| Crystal | Symmetry | Case | Functional | Remark | Vacuum work function [eV] |
|---|---|---|---|---|---|
| tetragonal Pt₈Ni | I4/mmm, No. 139 | (100)-oriented surface, 4.1-Å-thick slab | HSE06 hybrid DFT | doubtful | 4.9 |
| Ti2NbAl9 | Immm | (001) surface, 17.2 Å film | HSE12s | - | 4.4 |
| tetragonal W₂Mo₅ | I4/mmm, No. 139 | (001)-oriented surface, 11.0-Å-thick slab | HSE06 hybrid DFT | - | 3.6 |
| HfTaC2 | P4/nmm | (100) surface, 6.4 Å film | DFT (PBEsol) | - | 3.9 |
| orthorhombic Au₂Ag₃ | Fdd2, No. 43 | (100)-oriented surface, 9.7-Å-thick slab | MS-PBEl | - | 4.6 |
| Nb3MoCN2 | Immm | (100) surface, 10.9 Å film | HISS | - | 3.3 |
| tetragonal SrCa₂Al | P4/mmm, No. 123 | (110)-oriented surface, 10.7-Å-thick slab | r2SCAN meta-GGA | - | 2.7 |
| orthorhombic Sc₃GeS₂ | Immm, No. 71 | (001)-oriented surface, 5.6-Å-thick slab | r2SCAN meta-GGA | - | 2.7 |
| SbSe2 | - | neutral Sb vacancy in a sheet, 48-atom cell | DFT (PBEsol) | - | 5.3 |
| LaYAgAl | F-43m | (110) surface, 5.2 Å film | HSE06 hybrid DFT | - | 2.9 |
| Pt6Ga8Si | R-3 | (10-11) surface, 11.7 Å film | r2SCAN meta-GGA | - | 4.7 |
| Sr2Au3Ag | Cm | (010) surface, 7.1 Å film | r2SCAN meta-GGA | - | 3.4 |
| Mg3RhCu2In3 | P-62m | (10-10) surface, 13.1 Å film | SOGGA | - | 4.1 |
| tetragonal Sr₆MgAg | I4/mmm, No. 139 | (100)-oriented surface, 11.4-Å-thick slab | HSE06 hybrid DFT | - | 2.6 |
| HfRuSb | F-43m | (110) surface, 8.8 Å film | DFT (PBEsol) | - | 4.1 |
| orthorhombic PdAu | Pmma, No. 51 | (100)-oriented surface, 7.0-Å-thick slab | DFT (PBEsol) | - | 5.5 |
| monoclinic LaVOSe₂ | C2/m, No. 12 | (010)-oriented surface, 5.8-Å-thick slab | DFT (PBEsol) | doubtful: the cells may be in different spin or electronic states, so their differences needn't come from the stated change | 3.6 |
| tetragonal Y₃AuZn₂ | P4/mmm, No. 123 | (110)-oriented surface, 5.0-Å-thick slab | r2SCAN meta-GGA | - | 3.4 |
| tetragonal LaY₄Ag | P4/mmm, No. 123 | (101)-oriented surface, 10.4-Å-thick slab | mBEEF | - | 3.0 |
| orthorhombic CaZnIn₄ | Cmcm, No. 63 | (110)-oriented surface, 13.0-Å-thick slab | DFT-LDA | - | 3.5 |
| monoclinic Zr₃Cr₂N₅ | C2/m, No. 12 | (100)-oriented surface, 13.1-Å-thick slab | HSE12s | - | 4.2 |
| orthorhombic Ta₃V₂Mo₃ | Immm, No. 71 | (010)-oriented surface, 4.5-Å-thick slab | HSE06 hybrid DFT | - | 4.6 |
| hexagonal Ti₃Ir₂In₃ | P-62m, No. 189 | (10-10)-oriented surface, 12.6-Å-thick slab | HSE06 hybrid DFT | - | 4.2 |
| NbNi₂Sn | - | (110) slab, thickness of about 11 Å, with substitution of the outermost Sn by Al | BEEF-vdW | - | 4.6 |